## non-crystalline InGaZnO4 formed by cooling at 270 kelvin per picosecond, O atom (neighbours In at 2.07 Å (which has 6 O), In at 2.07 Å (4 O), In at 2.17 Å (6 O); 3.09 Å from the defect) at an O vacancy (charge +1; the missing O was bonded to 1 In, 1 Ga and 2 Zn; nearest metals Ga at 1.9 Å, In at 2.2 Å, Zn at 2.4 Å, Zn at 2.6 Å and Ga at 3.4 Å)
HSE06 on r2SCAN geometries results
remark: not checked against measurements; a learned potential made the glass; this form is never the stable one in HSE06
isotropic ¹⁷O hyperfine coupling: -36.6 MHz
principal ¹⁷O hyperfine value (smallest in size): -27.6 MHz
principal ¹⁷O hyperfine value (middle in size): -28.3 MHz
principal ¹⁷O hyperfine value (largest in size): -53.8 MHz

## amorphous In-Ga-Zn oxide (In:Ga:Zn = 2:3:1), O atom (neighbours Ga at 1.93 Å (which has 3 O), Zn at 1.97 Å (4 O), Ga at 2.05 Å (5 O), In at 2.25 Å (5 O); 2.41 Å from the defect) at an O vacancy holding one H (charge 0; as H on metal; the missing O was bonded to 1 In and 2 Ga; nearest metals Ga at 1.8 Å, Ga at 1.9 Å, In at 2.2 Å, Ga at 3.5 Å and Ga at 3.8 Å)
LAK on r2SCAN geometries results
remark: not checked against measurements; a learned potential made the glass; this form is never the stable one in HSE06
isotropic ¹⁷O hyperfine coupling: -50.8 MHz
principal ¹⁷O hyperfine value (smallest in size): -43.0 MHz
principal ¹⁷O hyperfine value (middle in size): -43.4 MHz
principal ¹⁷O hyperfine value (largest in size): -66.0 MHz

## a-InGaZnO (In:Ga:Zn = 2:1:1), O atom (neighbours Ga at 1.84 Å (which has 3 O), Ga at 1.89 Å (4 O), In at 2.18 Å (6 O); 3.28 Å from the defect) at an O vacancy (charge +1; the missing O was bonded to 1 Ga and 2 Zn; nearest metals Ga at 1.8 Å, Zn at 2.0 Å, Zn at 2.8 Å, Zn at 3.0 Å and Zn at 3.3 Å)
HSE06 on r2SCAN geometries results
remark: not checked against measurements; a learned potential made the glass; this form is never the stable one in HSE06
isotropic ¹⁷O hyperfine coupling: -44.1 MHz
principal ¹⁷O hyperfine value (smallest in size): -32.4 MHz
principal ¹⁷O hyperfine value (middle in size): -33.2 MHz
principal ¹⁷O hyperfine value (largest in size): -66.7 MHz

## a-InGaZnO (In:Ga:Zn = 2:1:3), O atom (neighbours Zn at 1.93 Å (which has 5 O), In at 2.03 Å (4 O), In at 2.08 Å (5 O); 3.21 Å from the defect) at an O vacancy (charge +1; the missing O was bonded to 1 In and 2 Zn; nearest metals Zn at 1.5 Å, In at 2.0 Å, Zn at 2.6 Å, Zn at 3.3 Å and Zn at 3.4 Å)
r²SCAN results
remark: not checked against measurements; a learned potential made the glass; it may ionize in a larger cell; this form is never the stable one in HSE06
isotropic ¹⁷O hyperfine coupling: -51.1 MHz
principal ¹⁷O hyperfine value (smallest in size): -38.5 MHz
principal ¹⁷O hyperfine value (middle in size): -39.1 MHz
principal ¹⁷O hyperfine value (largest in size): -75.5 MHz

## Ga-Zn-O in the amorphous phase (Ga:Zn at. ratio 5:1), O atom (neighbours Ga at 1.77 Å (which has 4 O), Ga at 1.85 Å (4 O); 2.72 Å from the defect) at an O vacancy holding one H (charge 0; as H on metal; the missing O was bonded to 3 Ga; nearest metals Ga at 1.7 Å, Ga at 2.2 Å, Ga at 2.3 Å, Zn at 3.2 Å and Ga at 3.5 Å)
LAK on r2SCAN geometries results
remark: not checked against measurements; a learned potential made the glass; this form is never the stable one in HSE06
isotropic ¹⁷O hyperfine coupling: -23.7 MHz
principal ¹⁷O hyperfine value (smallest in size): -15.9 MHz
principal ¹⁷O hyperfine value (middle in size): -16.2 MHz
principal ¹⁷O hyperfine value (largest in size): -39.1 MHz

## Ga-Zn-O in the amorphous phase (Ga:Zn at. ratio 1:1), O atom (neighbours Ga at 1.88 Å (which has 3 O), Ga at 1.91 Å (4 O), Zn at 2.11 Å (4 O); 2.83 Å from the defect) at an O vacancy holding one H (charge 0; as H on metal; the missing O was bonded to 1 Ga and 3 Zn; nearest metals Zn at 2.0 Å, Zn at 2.0 Å, Ga at 2.0 Å, Zn at 2.1 Å and Zn at 3.6 Å)
LAK on r2SCAN geometries results
remark: not checked against measurements; a learned potential made the glass; this form is never the stable one in HSE06
isotropic ¹⁷O hyperfine coupling: -101 MHz
principal ¹⁷O hyperfine value (smallest in size): -84.0 MHz
principal ¹⁷O hyperfine value (middle in size): -85.0 MHz
principal ¹⁷O hyperfine value (largest in size): -134 MHz

## amorphous Ga-Zn oxide (Ga:Zn = 1:5), O atom (neighbours Zn at 1.95 Å (which has 4 O), Zn at 2.00 Å (4 O), Zn at 2.02 Å (4 O), Zn at 2.11 Å (3 O); 2.23 Å from the defect) at an O vacancy (charge +1; the missing O was bonded to 4 Zn; nearest metals Zn at 1.8 Å, Zn at 2.1 Å, Zn at 2.3 Å, Zn at 2.5 Å and Zn at 3.4 Å)
HSE06 on r2SCAN geometries results
remark: not checked against measurements; a learned potential made the glass; this form is never the stable one in HSE06
isotropic ¹⁷O hyperfine coupling: -68.2 MHz
principal ¹⁷O hyperfine value (smallest in size): -60.8 MHz
principal ¹⁷O hyperfine value (middle in size): -61.0 MHz
principal ¹⁷O hyperfine value (largest in size): -82.9 MHz

## amorphous In-Zn oxide (In:Zn = 1:2), O atom (neighbours Zn at 1.95 Å (which has 4 O), Zn at 1.99 Å (4 O), Zn at 2.06 Å (4 O), In at 2.22 Å (4 O); 2.88 Å from the defect) at an O vacancy holding one H (charge 0; as H on metal; the missing O was bonded to 1 In and 3 Zn; nearest metals In at 1.9 Å, Zn at 1.9 Å, In at 2.4 Å, In at 2.6 Å and Zn at 3.2 Å)
LAK on r2SCAN geometries results
remark: not checked against measurements; a learned potential made the glass; it may ionize in a larger cell; this form is never the stable one in HSE06
isotropic ¹⁷O hyperfine coupling: -46.2 MHz
principal ¹⁷O hyperfine value (smallest in size): -36.9 MHz
principal ¹⁷O hyperfine value (middle in size): -37.3 MHz
principal ¹⁷O hyperfine value (largest in size): -64.5 MHz

## a-InGaZnO (In:Ga:Zn = 1:2:1), O atom (neighbours Ga at 1.91 Å (which has 3 O), In at 2.16 Å (6 O), In at 2.26 Å (5 O); 2.95 Å from the defect) at an O vacancy (charge +1; the missing O was bonded to 1 In, 2 Ga and 1 Zn; nearest metals Ga at 1.8 Å, In at 1.9 Å, Ga at 2.5 Å, Zn at 2.6 Å and Ga at 3.8 Å)
HSE06 on r2SCAN geometries results
remark: not checked against measurements; a learned potential made the glass; this form is never the stable one in HSE06
isotropic ¹⁷O hyperfine coupling: -51.8 MHz
principal ¹⁷O hyperfine value (smallest in size): -38.2 MHz
principal ¹⁷O hyperfine value (middle in size): -38.6 MHz
principal ¹⁷O hyperfine value (largest in size): -78.5 MHz

## amorphous In-Ga oxide (In:Ga = 1:1), O atom (neighbours Ga at 1.86 Å (which has 3 O), In at 2.20 Å (6 O), In at 2.21 Å (6 O), In at 2.40 Å (6 O); 3.1 Å from the defect) at an O vacancy (charge +1; the missing O was bonded to 1 In and 2 Ga; nearest metals Ga at 1.7 Å, In at 1.9 Å, Ga at 2.6 Å, Ga at 3.3 Å and In at 3.4 Å)
r²SCAN results
remark: not checked against measurements; a learned potential made the glass; this form is never the stable one in HSE06
isotropic ¹⁷O hyperfine coupling: -23.6 MHz
principal ¹⁷O hyperfine value (smallest in size): -16.4 MHz
principal ¹⁷O hyperfine value (middle in size): -16.5 MHz
principal ¹⁷O hyperfine value (largest in size): -37.7 MHz

## a-InGaZnO (In:Ga:Zn = 1:1:4), O atom (neighbours Zn at 1.91 Å (which has 5 O), Zn at 1.96 Å (4 O), In at 2.06 Å (5 O); 2.45 Å from the defect) at interstitial H (charge 0; as H on metal; nearest metals Zn at 1.7 Å, Zn at 2.0 Å, Zn at 3.0 Å, Zn at 3.2 Å and In at 3.3 Å)
HSE06 on r2SCAN geometries results
remark: a learned potential made the glass; the structure isn't a minimum in HSE06; this form is never the stable one in HSE06
isotropic ¹⁷O hyperfine coupling: -33.3 MHz
principal ¹⁷O hyperfine value (smallest in size): -20.6 MHz
principal ¹⁷O hyperfine value (middle in size): -20.9 MHz
principal ¹⁷O hyperfine value (largest in size): -58.5 MHz

## a-InGaZnO (In:Ga:Zn = 5:1:3), O atom (neighbours Ga at 1.92 Å (which has 4 O), Zn at 2.16 Å (5 O), In at 2.24 Å (6 O), In at 2.28 Å (6 O); 2.48 Å from the defect) at interstitial H (charge 0; as H on metal; nearest metals Zn at 1.7 Å, In at 2.7 Å, In at 2.9 Å, Zn at 2.9 Å and In at 3.5 Å)
r²SCAN results
remark: a learned potential made the glass; the structure isn't a minimum in HSE06; this form is never the stable one in HSE06
isotropic ¹⁷O hyperfine coupling: -44.6 MHz
principal ¹⁷O hyperfine value (smallest in size): -30.3 MHz
principal ¹⁷O hyperfine value (middle in size): -30.5 MHz
principal ¹⁷O hyperfine value (largest in size): -72.9 MHz

## a-InGaZnO (In:Ga:Zn = 5:1:6), O atom (neighbours Zn at 1.95 Å (which has 4 O), In at 2.10 Å (4 O), In at 2.14 Å (5 O); 2.85 Å from the defect) at an O vacancy (charge +1; the missing O was bonded to 3 In and 1 Zn; nearest metals Zn at 1.8 Å, In at 2.3 Å, In at 2.5 Å, In at 2.8 Å and In at 2.9 Å)
r²SCAN results
remark: not checked against measurements; a learned potential made the glass; it may ionize in a larger cell; this form is never the stable one in HSE06
isotropic ¹⁷O hyperfine coupling: -62.1 MHz
principal ¹⁷O hyperfine value (smallest in size): -50.9 MHz
principal ¹⁷O hyperfine value (middle in size): -51.2 MHz
principal ¹⁷O hyperfine value (largest in size): -84.4 MHz

## amorphous Ga-Zn oxide (Ga:Zn = 1:2), O atom (neighbours Ga at 1.84 Å (which has 4 O), Zn at 1.93 Å (3 O), Zn at 2.14 Å (4 O); 2.18 Å from the defect) at an O vacancy holding one H (charge 0; as H on metal; the missing O was bonded to 1 Ga and 2 Zn; nearest metals Ga at 1.8 Å, Zn at 1.9 Å, Zn at 2.1 Å, Zn at 3.0 Å and Ga at 3.4 Å)
r²SCAN results
remark: not checked against measurements; a learned potential made the glass; this form is never the stable one in HSE06
isotropic ¹⁷O hyperfine coupling: -34.9 MHz
principal ¹⁷O hyperfine value (smallest in size): -24.5 MHz
principal ¹⁷O hyperfine value (middle in size): -24.8 MHz
principal ¹⁷O hyperfine value (largest in size): -55.5 MHz

## a-InGaZnO (In:Ga:Zn = 4:2:3), O atom (neighbours Zn at 1.89 Å (which has 4 O), Zn at 2.00 Å (4 O), In at 2.11 Å (4 O), In at 2.35 Å (6 O); 3.77 Å from the defect) at an O vacancy holding one H (charge 0; as H on metal; the missing O was bonded to 2 In and 1 Zn; nearest metals In at 1.8 Å, Zn at 2.0 Å, In at 2.2 Å, In at 3.5 Å and Ga at 3.5 Å)
r²SCAN results
remark: not checked against measurements; a learned potential made the glass; it may ionize in a larger cell; this form is never the stable one in HSE06
isotropic ¹⁷O hyperfine coupling: -60.8 MHz
principal ¹⁷O hyperfine value (smallest in size): -49.5 MHz
principal ¹⁷O hyperfine value (middle in size): -49.7 MHz
principal ¹⁷O hyperfine value (largest in size): -83.4 MHz

## non-crystalline Ga2O3, O atom (neighbours Ga at 1.86 Å (which has 4 O), Ga at 1.93 Å (3 O), Ga at 1.96 Å (6 O); 3.17 Å from the defect) at interstitial H (charge 0; as a hydroxyl; nearest metals Ga at 2.4 Å, Ga at 2.6 Å, Ga at 2.6 Å, Ga at 3.2 Å and Ga at 3.2 Å)
HSE06 on r2SCAN geometries results
remark: not checked against measurements; a learned potential made the glass; this form is never the stable one in HSE06
isotropic ¹⁷O hyperfine coupling: -132 MHz
principal ¹⁷O hyperfine value (smallest in size): -120 MHz
principal ¹⁷O hyperfine value (middle in size): -121 MHz
principal ¹⁷O hyperfine value (largest in size): -155 MHz

## a-InGaZnO (In:Ga:Zn = 3:1:1), O atom (neighbours Ga at 1.90 Å (which has 4 O), In at 2.27 Å (6 O), In at 2.37 Å (4 O), In at 2.40 Å (5 O); 3.03 Å from the defect) at an O vacancy (charge +1; the missing O was bonded to 3 In and 1 Ga; nearest metals In at 1.9 Å, Ga at 2.0 Å, In at 2.7 Å, In at 2.7 Å and In at 3.6 Å)
r²SCAN results
remark: not checked against measurements; a learned potential made the glass; this form is never the stable one in HSE06
isotropic ¹⁷O hyperfine coupling: -53.8 MHz
principal ¹⁷O hyperfine value (smallest in size): -42.5 MHz
principal ¹⁷O hyperfine value (middle in size): -42.7 MHz
principal ¹⁷O hyperfine value (largest in size): -76.1 MHz

## In-Zn-O in the amorphous phase (In:Zn at. ratio 1:3), O atom (neighbours Zn at 1.96 Å (which has 4 O), Zn at 2.01 Å (4 O), Zn at 2.04 Å (4 O), In at 2.27 Å (5 O); 2.68 Å from the defect) at interstitial H (charge 0; as H on metal; nearest metals Zn at 1.7 Å, Zn at 2.1 Å, Zn at 2.8 Å, Zn at 3.0 Å and Zn at 3.1 Å)
LAK on r2SCAN geometries results
remark: a learned potential made the glass; the structure isn't a minimum in HSE06; this form is never the stable one in HSE06
isotropic ¹⁷O hyperfine coupling: -30.2 MHz
principal ¹⁷O hyperfine value (smallest in size): -17.5 MHz
principal ¹⁷O hyperfine value (middle in size): -17.8 MHz
principal ¹⁷O hyperfine value (largest in size): -55.3 MHz

## In-Ga-O in the amorphous phase (In:Ga at. ratio 1:2), O atom (neighbours Ga at 1.89 Å (which has 4 O), Ga at 1.95 Å (4 O), Ga at 2.11 Å (4 O), In at 2.38 Å (6 O); 2.81 Å from the defect) at an O vacancy (charge +1; the missing O was bonded to 2 In and 1 Ga; nearest metals Ga at 1.9 Å, In at 2.7 Å, Ga at 3.0 Å, Ga at 3.2 Å and In at 3.2 Å)
LAK on r2SCAN geometries results
remark: not checked against measurements; a learned potential made the glass; it may ionize in a larger cell; this form is never the stable one in HSE06
isotropic ¹⁷O hyperfine coupling: -90.0 MHz
principal ¹⁷O hyperfine value (smallest in size): -78.0 MHz
principal ¹⁷O hyperfine value (middle in size): -79.0 MHz
principal ¹⁷O hyperfine value (largest in size): -112 MHz

## non-crystalline In2O3, O atom (neighbours In at 2.09 Å (which has 4 O), In at 2.19 Å (5 O), In at 2.37 Å (6 O), In at 2.46 Å (6 O); 2.35 Å from the defect) at an O vacancy (charge +1; the missing O was bonded to 4 In; nearest metals In at 2.0 Å, In at 2.2 Å, In at 2.3 Å, In at 2.7 Å and In at 3.4 Å)
LAK on r2SCAN geometries results
remark: not checked against measurements; a learned potential made the glass; it may ionize in a larger cell; this form is never the stable one in HSE06
isotropic ¹⁷O hyperfine coupling: -37.4 MHz
principal ¹⁷O hyperfine value (smallest in size): -28.7 MHz
principal ¹⁷O hyperfine value (middle in size): -28.9 MHz
principal ¹⁷O hyperfine value (largest in size): -54.5 MHz

## a-InGaZnO (In:Ga:Zn = 1:1:2), O atom (neighbours Ga at 1.91 Å (which has 4 O), Zn at 1.93 Å (3 O), Zn at 2.17 Å (4 O), In at 2.58 Å (6 O); 2.42 Å from the defect) at interstitial H (charge 0; as H on metal; nearest metals Zn at 1.8 Å, Zn at 1.8 Å, Ga at 2.5 Å, Zn at 2.9 Å and Zn at 3.0 Å)
HSE06 on r2SCAN geometries results
remark: a learned potential made the glass; the structure isn't a minimum in HSE06; this form is never the stable one in HSE06
isotropic ¹⁷O hyperfine coupling: -34.9 MHz
principal ¹⁷O hyperfine value (smallest in size): -14.8 MHz
principal ¹⁷O hyperfine value (middle in size): -15.1 MHz
principal ¹⁷O hyperfine value (largest in size): -74.8 MHz

## amorphous In-Ga-Zn oxide (In:Ga:Zn = 1:3:2), O atom (neighbours Ga at 1.89 Å (which has 4 O), Ga at 1.94 Å (4 O), In at 2.18 Å (5 O), Zn at 2.28 Å (4 O); 2.11 Å from the defect) at an O vacancy (charge +1; the missing O was bonded to 1 In, 1 Ga and 1 Zn; nearest metals Zn at 1.7 Å, Ga at 1.9 Å, In at 2.6 Å, Ga at 3.0 Å and Ga at 3.0 Å)
HSE06 on r2SCAN geometries results
remark: not checked against measurements; a learned potential made the glass; this form is never the stable one in HSE06
isotropic ¹⁷O hyperfine coupling: -75.6 MHz
principal ¹⁷O hyperfine value (smallest in size): -67.8 MHz
principal ¹⁷O hyperfine value (middle in size): -68.1 MHz
principal ¹⁷O hyperfine value (largest in size): -90.9 MHz

## a-InGaZnO (In:Ga:Zn = 1:4:1), O atom (neighbours Ga at 1.87 Å (which has 3 O), Zn at 2.14 Å (5 O), In at 2.21 Å (5 O), In at 2.32 Å (5 O); 2.86 Å from the defect) at an O vacancy (charge +1; the missing O was bonded to 2 Ga and 1 Zn; nearest metals Ga at 1.8 Å, Ga at 1.9 Å, Zn at 2.2 Å, Zn at 3.6 Å and Zn at 3.7 Å)
r²SCAN results
remark: not checked against measurements; a learned potential made the glass; this form is never the stable one in HSE06
isotropic ¹⁷O hyperfine coupling: -37.2 MHz
principal ¹⁷O hyperfine value (smallest in size): -26.3 MHz
principal ¹⁷O hyperfine value (middle in size): -26.5 MHz
principal ¹⁷O hyperfine value (largest in size): -58.7 MHz

## In-Ga-O in the amorphous phase (In:Ga at. ratio 2:1), O atom (neighbours Ga at 1.84 Å (which has 4 O), In at 2.20 Å (5 O), In at 2.54 Å (6 O), In at 2.59 Å (5 O); 2.28 Å from the defect) at an O vacancy (charge +1; the missing O was bonded to 3 In and 1 Ga; nearest metals In at 1.9 Å, In at 2.1 Å, Ga at 2.2 Å, In at 2.7 Å and Ga at 3.3 Å)
r²SCAN results
remark: not checked against measurements; a learned potential made the glass; this form is never the stable one in HSE06
isotropic ¹⁷O hyperfine coupling: -45.7 MHz
principal ¹⁷O hyperfine value (smallest in size): -35.5 MHz
principal ¹⁷O hyperfine value (middle in size): -35.5 MHz
principal ¹⁷O hyperfine value (largest in size): -66.0 MHz

## a-InGaZnO (In:Ga:Zn = 2:1:2), O atom (neighbours Zn at 1.95 Å (which has 4 O), Zn at 2.09 Å (4 O), In at 2.15 Å (5 O), Zn at 2.16 Å (4 O); 2.66 Å from the defect) at interstitial H (charge 0; as H on metal; nearest metals Zn at 1.7 Å, Ga at 3.0 Å, Zn at 3.4 Å, In at 3.4 Å and In at 3.5 Å)
r²SCAN results
remark: a learned potential made the glass; the structure isn't a minimum in HSE06; this form is never the stable one in HSE06
isotropic ¹⁷O hyperfine coupling: -44.6 MHz
principal ¹⁷O hyperfine value (smallest in size): -25.7 MHz
principal ¹⁷O hyperfine value (middle in size): -26.2 MHz
principal ¹⁷O hyperfine value (largest in size): -81.9 MHz

## a-InGaZnO (In:Ga:Zn = 3:2:1), O atom (neighbours In at 2.06 Å (which has 6 O), In at 2.07 Å (4 O), In at 2.21 Å (6 O); 3.05 Å from the defect) at an O vacancy holding one H (charge 0; as H on metal; the missing O was bonded to 2 In, 1 Ga and 1 Zn; nearest metals Ga at 1.9 Å, In at 2.4 Å, Zn at 2.5 Å, In at 2.6 Å and In at 3.6 Å)
HSE06 on r2SCAN geometries results
remark: not checked against measurements; a learned potential made the glass; it may ionize in a larger cell; this form is never the stable one in HSE06
isotropic ¹⁷O hyperfine coupling: -45.9 MHz
principal ¹⁷O hyperfine value (smallest in size): -30.5 MHz
principal ¹⁷O hyperfine value (middle in size): -30.9 MHz
principal ¹⁷O hyperfine value (largest in size): -76.1 MHz